InGaSe2 in R3m, at 4 GPa / rVV10 / volume per atom 25.4 Å³ per atom